First-principles data

compound & symmetry & case & functional & remark & defect formation enthalpy ΔH$_{f}$ [eV] \\
\hline
NiCu$_{5}$Al$_{2}$ & P4/mmm, No. 123 & neutral antisite copper on the aluminum sublattice (next to 8 Cu and 4 Ni), 32-atom cell, from the pure elements & DFT-PBEsol & - & 1.3 \\
Mg2Ni3In3 & P63/mcm & neutral Ni-on-Mg antisite, 32-atom cell, from the pure elements & DFT (r2SCAN) & - & 0.6 \\
VPt$_{4}$Pd$_{2}$ & C2/m, No. 12 & neutral antisite vanadium on the platinum sublattice (next to 3 Pd, 8 Pt and 1 V), 28-atom cell, from the pure elements & hybrid DFT (HSE06) & doubtful: it includes the strain energy of another functional's geometry & -1.2 \\
BaCuSn & P-6m2 & neutral Sn interstitial, 24-atom cell, from the pure elements & DFT (r2SCAN) & - & 0.1 \\
ZrWMoS$_{6}$ & - & neutral sulfur monovacancy (next to 1 Mo and 2 Zr) in a sheet, 27-atom cell, from the pure elements & MACE-MPA-0 (machine-learned potential) & - & 2.3 \\
Ge$_{5}$S$_{2}$Se$_{2}$Te & Cm, No. 8 & neutral selenium monovacancy (site 2 of 2), 30-atom cell, from the pure elements & DFT-PBEsol & doubtful: the cells may differ in a second way, such as a distortion that only some of them made, so their differences needn't come from the stated change & 2.2 \\
Ga$_{2}$Al$_{6}$As$_{5}$Sb$_{3}$ & Cm, No. 8 & neutral antisite antimony on the arsenic sublattice (site 4 of 5), 48-atom cell, from the pure elements & vdW-DF3-opt1 & doubtful: it includes the strain energy of another functional's geometry & 0.6 \\
Mg$_{3}$Cd$_{4}$S$_{4}$Se$_{3}$ & P1, No. 1 & neutral selenium monovacancy (next to 3 Cd and 1 Mg), 28-atom cell, from the pure elements & DFT (r2SCAN) & - & 3.2 \\
Mo$_{2}$V$_{2}$S$_{5}$Se$_{3}$ & Pm, No. 6 & neutral vanadium monovacancy (next to 1 S and 5 Se), 24-atom cell, from the pure elements & rVV10 & doubtful: the cell, or its vacuum, may be too small for this result & 3.7 \\
Ga6Al2Se5S3 & P3m1 & neutral H interstitial, 48-atom cell, from the pure elements & PBEsol+D3 & doubtful: it includes the strain energy of another functional's geometry & 1.3 \\
LaPdCd & P31m & neutral Cd-on-La antisite, 27-atom cell, from the pure elements & DFT (r2SCAN) & - & 1.6 \\
Li2YScSe4 & P2/m & neutral Y-on-Li antisite (site 2 of 2), 32-atom cell, from the pure elements & PET-OMat-S+D3(BJ) (machine-learned potential) & - & -0.8 \\
TiTa3Nb2C3 & P3m1 & neutral Ta vacancy (site 1 of 3), 36-atom cell, from the pure elements & DFT (r2SCAN) & - & 6.0 \\
MgPt$_{5}$Ag$_{2}$ & C2/m, No. 12 & neutral oxygen at an interstitial site, 32-atom cell, from the pure elements & DFT (r2SCAN) & - & 1.0 \\
Ta$_{3}$V$_{3}$Rh$_{2}$ & R32, No. 155 & neutral antisite tantalum on the rhodium sublattice, 32-atom cell, from the pure elements & r²SCAN+SOC & - & 1.7 \\
Mg$_{3}$Zn$_{3}$S$_{2}$Te$_{4}$ & Cm, No. 8 & neutral antisite tellurium on the zinc sublattice (site 2 of 3), 36-atom cell, from the pure elements & DFT-PBEsol & - & 2.5 \\
LuNbN$_{2}$ & P6$_{3}$/mmc, No. 194 & neutral lutetium monovacancy, 32-atom cell, from the pure elements & vdW-DF2 & doubtful: it includes the strain energy of another functional's geometry & 3.2 \\
LaScPd6 & P4/mmm & neutral Pd vacancy (next to 8 Pd and 4 Sc), 32-atom cell, from the pure elements & OFR2 & doubtful: it includes the strain energy of another functional's geometry & 1.9 \\
Mg$_{3}$CdZn$_{3}$O$_{7}$ & Cm, No. 8 & neutral zinc monovacancy (site 3 of 3), 28-atom cell, from the pure elements & MACE-MPA-0 (machine-learned potential) & - & 4.7 \\
YSc$_{5}$N$_{6}$ & P4/mmm, No. 123 & neutral antisite yttrium on the scandium sublattice (site 3 of 3), 48-atom cell, from the pure elements & MACE-MPA-0 (machine-learned potential) & - & 0.8 \\
CuAl$_{5}$ & P$\bar{3}$m1, No. 164 & neutral antisite copper on the aluminum sublattice (site 3 of 3), 24-atom cell, Cu-rich & DFT-PBEsol & - & 0.0 \\
Ca$_{2}$CoPt$_{3}$Si$_{4}$ & P$\bar{4}$m2, No. 115 & neutral silicon monovacancy (site 1 of 3), 30-atom cell, from the pure elements & BEEF-vdW & doubtful: it includes the strain energy of another functional's geometry & 0.8 \\
Ca$_{7}$Sn$_{2}$GeN$_{2}$ & Cmmm, No. 65 & neutral calcium monovacancy (site 3 of 4), 24-atom cell, from the pure elements & optB86b-vdW & doubtful: it includes the strain energy of another functional's geometry & 3.3 \\
Ag3AsSe4 & P-43m & neutral Ag-on-As antisite, 32-atom cell, from the pure elements & r²SCAN+rVV10 & - & 1.1 \\